Simulation summary

| Formula | Case | Theory | Remark | Result |
|---|---|---|---|---|
| transfer of one hydrogen atom from Si2H6* to the surface, leaving SiH3SiH2*, on Ni/Si-terminated NiSi(111) with Si preadsorbed at an areal density of 2.6 nm⁻² | periodic surface cell of 1.16 square nanometres | optB88-vdW//rev-vdW-DF2 | the same calculation in rev-vdW-DF2 missed its lab check on clean surfaces' barriers | activation barrier from the adsorbed reactant 0.33 eV; reverse activation barrier from the separately adsorbed products 1.08 eV; energy of the transition state relative to the gas-phase reactant -0.15 eV |
| scission of a ring bond in cyclo[C(CH3)(NCH3)N(CH3)SiH]*, yielding SiHC(CH3)(NCH3)2*, on Ir(111) | - | optB88-vdW//rev-vdW-DF2 | the same calculation in rev-vdW-DF2 missed its lab check; a bond is so stretched that an adsorbate may be little more than its pieces; only an estimate, as no saddle converged; a reactant or product has no intact minimum; further bonds break past the saddle | activation barrier from the adsorbed reactant 1.29 eV |
| the reaction Ru(C6H6)(chd)* → Ru(cyclo[CCHCHCHCHCH])(chd)* + H* on Ru(0001) precovered with 1.3 chd per nm² | 1.59 nm² cell, chd: 1,3-cyclohexadiene | optB88-vdW//rev-vdW-DF2 | the same calculation in rev-vdW-DF2 missed its lab check on clean surfaces' barriers; the search may have missed a lower arrangement of the layer | activation barrier from the adsorbed reactant 0.60 eV; energy of the transition state less that on the clean surface, both relative to the gas 0.33 eV |
| the reaction SiH2I2* → SiHI2* + H* on Si-terminated CoSi2(111) precovered with 4.0 (Cp) per nm² | 1.49 nm² cell | optB88-vdW//rev-vdW-DF2 | the same calculation in rev-vdW-DF2 missed its lab check on clean surfaces' barriers | activation barrier from the adsorbed reactant 1.02 eV; energy of the transition state relative to the gas-phase reactant 0.29 eV |
| Si-Si bond scission in adsorbed Si2 to give 2 Si* on Rh(211) | - | optB88-vdW//rev-vdW-DF2 | the same calculation in rev-vdW-DF2 missed its lab check; an adsorbate's atoms are at most weakly bonded to each other; the barrier may be too low, as DFT didn't follow the whole path | activation barrier from the adsorbed reactant 0.46 eV |
| the reaction Al(N(CH3)2)F2* → Al(N(CH3)2)F* + F* on Al-terminated γ-TiAl(110) | - | r²SCAN+rVV10//rev-vdW-DF2 | the same calculation in rev-vdW-DF2 missed its lab check; the slab's lower magnetic state isn't used | activation barrier from the adsorbed reactant 0.79 eV; energy of the transition state relative to the gas-phase reactant -2.02 eV |
| dissociation of SiI3N(C(CH3)(NCH(CH3)2))(CH(CH3)2)* into SiI2N(C(CH3)(NCH(CH3)2))(CH(CH3)2)* and I* on Co/Si-terminated CoSi(100) | - | r²SCAN+rVV10//rev-vdW-DF2 | the same calculation in rev-vdW-DF2 missed its lab check; an adsorbate has partly split; a lower, chelated state may have been missed; only an estimate, as no saddle converged; the slab's lower magnetic state isn't used | activation barrier from the adsorbed reactant 0.10 eV |
| reaction Mo(PhEt)2* → Mo(PhEt)* + PhEt* on Mo(110) precovered with 4.6 H per nm² | 1.75 nm² cell, PhEt: ethylbenzene | r²SCAN+rVV10//rev-vdW-DF2 | the same calculation in rev-vdW-DF2 missed its lab check on clean surfaces' barriers; the path may rise further; only an estimate, as no saddle converged | activation barrier from the adsorbed reactant 1.06 eV |
| the reaction TaHCp2* → TaCp2* + H* on Si-terminated TaSi2(10-12) | - | rev-vdW-DF2 | this method missed its lab check; the barrier may be too low, as DFT didn't follow the whole path; the barrier may be far too high, as the path may not begin at the reactant's lowest pose | activation barrier from the adsorbed reactant 0.93 eV |
| reaction Al(acac)(CH3)* → Al(CH3)* + acac* on Al-terminated RuAl(100) | acac: acetylacetonate | optB88-vdW//rev-vdW-DF2 | the same calculation in rev-vdW-DF2 missed its lab check | activation barrier from the adsorbed reactant 2.23 eV |
| reaction Ni(iPr-dad)2* → Ni(CH3CH(CH3)NCHCHNC(CH3)CH3)(iPr-dad)* + H* on Al/Ni-terminated NiAl(110) precovered with 12.2 Al per nm² | 1.64 nm² cell, iPr-dad: 1,4-diisopropyl-1,4-diazabutadiene | rev-vdW-DF2 | this method missed its lab check on clean surfaces' barriers | activation barrier from the adsorbed reactant 0.68 eV; energy of the transition state relative to the gas-phase reactant -0.51 eV |
| the reaction CO* → C* + O* on Si-terminated NiSi2(111) | - | RPBE//rev-vdW-DF2 | - | activation barrier from the adsorbed reactant 1.74 eV; energy of the transition state relative to the gas-phase reactant 1.77 eV |
| the reaction AlH* → Al* + H* on Al-terminated Al3Ti(110) | - | r²SCAN+rVV10//rev-vdW-DF2 | the same calculation in rev-vdW-DF2 missed its lab check | activation barrier from the adsorbed reactant 0.77 eV |
| formation of SiOC(CH3)(CHC(CH3)(O))* and Cl* from SiClOC(CH3)(CHC(CH3)(O))* on the IrSi(011) surface terminated by Si atoms (axes chosen so that b < a < c) | - | r²SCAN+rVV10//rev-vdW-DF2 | the same calculation in rev-vdW-DF2 missed its lab check | activation barrier from the adsorbed reactant 0.43 eV |
| reaction Ti(CH3)2(Cp)* → Ti(CH3)2* + (Cp)* on Si-terminated C54-TiSi2(111) | - | optB88-vdW//rev-vdW-DF2 | the same calculation in rev-vdW-DF2 missed its lab check; the path may rise further; only an estimate, as no saddle converged | activation barrier from the adsorbed reactant 1.08 eV |
| the reaction SiHCl3* → SiHCl2* + Cl* on Si-terminated PtSi(011) (axes b < a < c) | - | r²SCAN+rVV10//rev-vdW-DF2 | the same calculation in rev-vdW-DF2 missed its lab check; the saddle is mainly another motion than the bond's breaking | activation barrier from the adsorbed reactant 0.49 eV; energy of the transition state relative to the gas-phase reactant 0.07 eV |
| decomposition of adsorbed SiH3 to adsorbed SiH2 and adsorbed H on silicon-terminated TiSi(210) (indexed with b < c < a) | - | optB88-vdW//rev-vdW-DF2 | the same calculation in rev-vdW-DF2 missed its lab check | activation barrier from the adsorbed reactant 0.26 eV |
| dissociation of SiClN(C(CH3)(NCH3))(CH3)* into Me-amd* and SiCl* on Ru/Si-terminated RuSi(110) (CsCl structure) | Me-amd: N,N'-dimethylacetamidinate | optB88-vdW//rev-vdW-DF2 | the same calculation in rev-vdW-DF2 missed its lab check | activation barrier from the adsorbed reactant 0.53 eV |
| the reaction AlCpI* → AlI* + (Cp)* on Al/Sc-terminated Al3Sc(111) | - | optB88-vdW//rev-vdW-DF2 | the same calculation in rev-vdW-DF2 missed its lab check | activation barrier from the adsorbed reactant 0.23 eV |
| CH2C(a) → CHC(a) + H(a) on the Al-terminated (001) face of θ-CuAl2 | - | optB88-vdW//rev-vdW-DF2 | the same calculation in rev-vdW-DF2 missed its lab check | activation barrier from the adsorbed reactant 1.36 eV |
| the reaction CH2C(O)N* → CH2CN* + O* on Cu(111) | - | optB88-vdW//rev-vdW-DF2 | the same calculation in rev-vdW-DF2 missed its lab check | activation barrier from the adsorbed reactant 0.81 eV |
| the reaction HCl* → Cl* + H* on Si-terminated MnP-type RhSi(011) (axes b < a < c) | - | RPBE//rev-vdW-DF2 | - | activation barrier from the adsorbed reactant 0.13 eV; energy of the transition state relative to the gas-phase reactant 0.14 eV |
| the reaction BO* → B* + O* on Al/Co-terminated CoAl(110) | - | rev-vdW-DF2 | this method missed its lab check | activation barrier from the adsorbed reactant 1.46 eV |
| CO2(ads) → CO(ads) + O(ads) on tetragonal MoSi2(112) (Si termination, O precoverage 12.1 nm⁻²) | periodic surface cell of 1.24 square nanometres | optB88-vdW//rev-vdW-DF2 | the same calculation in rev-vdW-DF2 missed its lab check on clean surfaces' barriers; the surface itself rearranges; the layer has a lower arrangement that the search missed; the barrier may be too high, as the path starts above the reactants' lowest state; the layer rearranges into a higher form than its reference, and a lower one may exist; may include a further rebuilding of the surface | activation barrier from the adsorbed reactant 0.88 eV |